crystal  symmetry  case  method  remark  result
hafnium(IV) carbide  Fm-3m, #225  tungsten impurity atoms dissolved, chemical potentials bounded by the elemental phases or spontaneous vacancy formation, competing compounds not considered  optB86b-vdW on r²SCAN geometries  the same calculation in r2SCAN missed its lab check; this route is in doubt  equilibrium activation energy Q for diffusion via Hf vacancies in the Hf-rich limit, measured from its lowest-energy site 13.74 eV; activation energy for Hf-vacancy-mediated diffusion at equilibrium under C-rich conditions, referenced to the most stable site 12.32 eV
hafnium(III) nitride  Fm-3m, #225  palladium impurity atoms dissolved, chemical potentials bounded by the elemental phases or spontaneous vacancy formation, competing compounds not considered  RPBE on r²SCAN geometries  the same calculation in r2SCAN missed its lab check  equilibrium activation energy Q for diffusion via Hf vacancies in the Hf-rich limit, measured from its lowest-energy site 3.52 eV; activation energy for N-vacancy-mediated diffusion at equilibrium under Hf-rich conditions, referenced to the most stable site 3.04 eV; activation energy for Hf-vacancy-mediated diffusion at equilibrium under N-rich conditions, referenced to the most stable site 2.76 eV; equilibrium activation energy Q for diffusion via N vacancies in the N-rich limit, measured from its lowest-energy site 5.34 eV